{"compound": "Ge5 Nd2 Pd3", "space_group": "Ibam, No. 72", "method": "DFT-r2SCAN", "interband imaginary permittivity ε″ at 3 eV": 13, "interband imaginary permittivity ε″ at 5 eV": 8.1}
{"compound": "Ni1 Ru1 Ta1 Zn1", "space_group": "I-4m2, No. 119", "method": "DFT-r2SCAN", "color coordinate L*": 80, "a* value": -2, "CIELAB b* (+ yellow, − blue)": 1, "CIE 1976 a,b chroma": 3}
{"compound": "Cs1 Na2 Te2", "space_group": "P21/m, No. 11", "method": "r2SCAN+rVV10", "electric field gradient Vzz at Cs [×10²¹ V/m²]": 4.96, "η of the EFG at Cs": 0.21, "Cs NQCC (absolute value) [MHz]": 0.411, "highest ν_NQR(Cs) [MHz]": 0.088}
{"compound": "Sc6Sb2TeSe3", "space_group": "C2/m", "method": "DFT-r2SCAN", "average interband contribution to Im(ε) in the 800–2500 nm range": 14}
{"compound": "Ac1 Au2 Pd3", "space_group": "P6/mmm, No. 191", "method": "DFT-r2SCAN", "hyperbolic window width [eV]": 0.00, "average interband contribution to Im(ε) in the 800–2500 nm range": 26}
{"compound": "LaGe3", "space_group": "P63/mmc", "method": "DFT-r2SCAN", "ħω_p [eV]": 5.97, "root-mean-square Fermi velocity [×10⁵ m/s]": 8.75, "figure of merit ρ0λ [×10⁻¹⁶ Ω m²]": 12.9, "min. plasma freq. [eV]": 3.78, "maximum Drude plasma frequency [eV]": 8.85, "resistivity–mean free path product along the best axis [×10⁻¹⁶ Ω m²]": 6.51}
{"compound": "Rb5PdPoO2", "space_group": "P4/mmm", "method": "r2SCAN+rVV10", "atomic volume [Å³ per atom]": 33.5}
{"compound": "Ca1 In3 Sc5", "space_group": "P63/mcm, No. 193", "method": "DFT-r2SCAN", "average Bader charge of Ca [e]": 1.20, "average Bader charge of Sc [e]": 1.24, "average Bader charge of In [e]": -2.46}
{"compound": "Br6 In2 Sn1", "space_group": "R3, No. 146", "method": "r2SCAN+rVV10", "electron DOS effective mass [m_0]": 0.80, "CB effective density of states at 300 K [cm⁻³]": 1.8e+19, "energy offset of the second conduction band from the first [eV]": 1.45, "hole effective mass [m_0]": 2.4, "density-of-states mass md* for holes [m_0]": 5.6, "effective density of states for holes at T = 300 K [cm⁻³]": 3.4e+20}
{"compound": "BaGaSbO5", "space_group": "C2/c", "method": "DFT-r2SCAN", "electron DOS effective mass [m_0]": 0.34, "CB effective density of states at 300 K [cm⁻³]": 5e+18, "energy offset of the second conduction band from the first [eV]": 2.92, "hole effective mass [m_0]": 3.6, "density-of-states mass md* for holes [m_0]": 6.1, "effective density of states for holes at T = 300 K [cm⁻³]": 3.8e+20}
{"compound": "Cu3 Fe4 O12 Zn1", "space_group": "Im-3, No. 204", "method": "r2SCAN+U", "remark": "metallic, and in good metals electrons carry most of the heat", "B/G": 2.72, "longitudinal wave speed cL [km s⁻¹]": 7.28, "shear wave velocity [km s⁻¹]": 3.62, "Debye-averaged speed of sound [km s⁻¹]": 4.06, "Debye temperature θD [K]": 566, "κ_min [W/(m·K)]": 1.8}
{"compound": "B2 Co4 Ta1", "space_group": "Cmmm, No. 65", "method": "DFT-r2SCAN", "interband imaginary permittivity ε″ at 0.5 eV": 80, "interband imaginary permittivity ε″ at 0.75 eV": 70, "interband imaginary permittivity ε″ at 1 eV": 53, "interband imaginary permittivity ε″ at 1.25 eV": 50, "interband imaginary permittivity ε″ at 1.5 eV": 41, "interband imaginary permittivity ε″ at 2 eV": 23}